Task: estimate the r2SCAN+rVV10 result for tetragonal BeSiSb2 (space group I-42d, #122) (nonmagnetic calculation).
Answer: density 4.79 g/cm^3 and cohesion energy 3.53 eV per atom

Q: What does r2SCAN+rVV10 give for the wurtzite-derived ZnTiN2 (110) surface?
A: The ionisation energy is 4.93 eV.

Task: estimate the HSE06 result for orthorhombic TbBiSe3 (space group Pnma, #62) (remark: 4f levels left out).
Answer: calculated band gap E_g 1.91 eV

Task: estimate the r2SCAN+rVV10 result for monoclinic SrZnGe2 (space group P21/m, #11).
Answer: modulus of rigidity (G) 39 GPa and Young's modulus E 96 GPa

Q: What does r2SCAN+rVV10 give for orthorhombic K2Te3 (space group Pnma, #62)?
A: The density is 4.16 g/cm^3, the formation energy ΔE_cp relative to the most competing phases is -28 meV per atom and the cohesion energy is 2.72 eV per atom.

Task: estimate the r2SCAN+rVV10 result for the orthorhombic CsI3 (212) surface (space group Pnma, #62).
Answer: γ_surf 0.22 J m⁻²

Task: estimate the r²SCAN result for the monoclinic Ba4PtSn11O16 (001) surface (space group Pm, #6).
Answer: γ_surf 0.38 J m⁻²

Task: estimate the r²SCAN result for Ta2MnB2 (space group P4/mbm).
Answer: density 13.01 g/cm^3, formation energy ΔE_cp relative to the most competing phases 10 meV per atom, cohesion energy 7.00 eV per atom and N(E_F) 0.41 per eV per atom

Task: estimate the r²SCAN result for the cubic Sc3ZnO (211) surface (space group Pm-3m, #221).
Answer: γ_surf 1.65 J m⁻²

Task: estimate the r²SCAN result for Mn8FeNi9Al18 (space group C2/m).
Answer: mean atomic volume 12.7 Å³/atom

Q: What does r²SCAN give for monoclinic Ta5Nb5W2 (space group C2/m, #12)?
A: The heat of formation is -0.03 eV per atom.

Q: What does the study of doping limits (r2SCAN+rVV10, against HSE06's band edges) give for tetragonal CuMg2AlTe4 (space group I-42m, #121)?
A: The p-type Fermi-level pinning energy above the valence-band maximum is 0.57 eV and the E_CBM − E_pin for n-type doping is 1.233 eV.

Task: estimate the HSE06 result for Y3U2O10 (space group C2/m).
Answer: calculated band gap E_g 1.62 eV

Q: What does r2SCAN+rVV10 give for tetragonal In7VAs8S32 (space group I-4, #82)?
A: The density is 3.41 g/cm^3, the formation energy ΔE_cp relative to the most competing phases is 104 meV per atom and the cohesion energy is 3.37 eV per atom.

Task: estimate the an optimally tuned hybrid (PBE-based) result for triclinic In2TeS5 (space group P1, #1).
Answer: tuned short-range exact-exchange mixing parameter 28.6 % and spatial spread of the Wannier orbital on which the hybrid functional is tuned 2.15 Å²

Q: What does r2SCAN+rVV10 give for α-PbO2-type SnO2 (space group Pbcn, #60)?
A: The heat of formation is -1.94 eV per atom.
In experiments on SnO2 (rutile, P42/mnm), the formation enthalpy is -138.8 kcal/mol.

Q: What does r2SCAN+U give for triclinic MnMoO4 (space group P-1, #2)?
A: The density is 4.15 g/cm^3 and the formation energy ΔE_cp relative to the most competing phases is 18 meV per atom.
In the lab, MnMoO4 (α, C2/m) shows a density of 4.178 g/cm³ (from lattice constants).

Q: What does r2SCAN+U+rVV10 give for Sr2Mn2O5 (space group Pbam)?
A: The heat of formation is -2.63 eV per atom.

Q: What does the study of a defect (r2SCAN+rVV10, against HSE06's band edges) give for an As atom occupying a Se lattice site (As_Se) in tetragonal Ga4SnSb2Se (space group I-42m, #121)?
A: The energy of formation of the defect with the Fermi energy at the gap centre, in the growth limit that favours it is -0.07 eV.

Q: What does r²SCAN give for orthorhombic Y4IrCu3 (space group Pmm2, #25)?
A: The mean atomic volume is 21.5 Å³/atom.

Q: What does r²SCAN give for monoclinic GdScGe2O7 (space group C2, #5)?
A: The heat of formation is -2.77 eV per atom.

Task: estimate the r2SCAN+rVV10 result for orthorhombic Bi2Se2S (space group Pnma, #62).
Answer: heat of formation -0.44 eV per atom

Task: estimate the r2SCAN+rVV10 result for a Cu interstitial defect (Cu_i) in cubic Hg3BeTe4 (space group P-43m, #215) (remark: may include the filling of a band).
Answer: single-atom copper binding energy in the host -1.52 eV

Q: What does r²SCAN give for tetragonal RbFe2P2 (space group I4/mmm, #139)?
A: The maximum on-site magnetic moment is 2.63 μB, the μ_0M is 0.00 T and the energy of the lowest non-ferromagnetic order relative to the ferromagnetic state is -275 meV per magnetic atom.

Q: What does r²SCAN give for cubic HfCu4Au (space group F-43m, #216)?
A: The mean atomic volume is 13.6 Å³/atom.

Q: What does r²SCAN give for tetragonal CdZnGe2P4 (space group I-4, #82)?
A: The net magnetization is 0.00 μB per atom.

Task: estimate the the study of a defect (r2SCAN, against HSE06's band edges, with one trapped carrier's self-interaction removed) result for a Ca atom occupying a Ga lattice site (Ca_Ga) in wurtzite GaN.
Answer: energy of formation of the defect with the Fermi energy at the gap centre, in the growth limit that favours it 2.35 eV

Task: estimate the r2SCAN+rVV10 result for ThNBr (space group P4/nmm).
Answer: modulus of rigidity (G) 40 GPa and Young's modulus E 98 GPa

Task: estimate the r²SCAN result for the hexagonal YMgAu (11-20) surface (space group P-62m, #189) (remark: on the Y2Mg side of (11−20), C next to Y, H to Au and Y).
Answer: energy barrier for dissociating gaseous CH4 on the surface (r²SCAN) 0.80 eV, energy barrier for CH4 dissociation from the molecularly adsorbed state (r²SCAN) 0.93 eV and r2SCAN transition-state energy for CH4 dissociation 0.80 eV

Task: estimate the r²SCAN result for the (12-1) surface of PdAl3 (space group P21/m).
Answer: γ_surf 1.06 J m⁻²

Task: estimate the r²SCAN result for orthorhombic MgTi3N4 (space group Cmmm, #65).
Answer: heat of formation -1.77 eV per atom

Q: What does r²SCAN give for the gamma-Ni (100) surface?
A: The γ_surf is 2.56 J m⁻².
In experiments on Ni (Fm-3m), the mean surface energy is 2.28 J/m² (solid-vapor surface).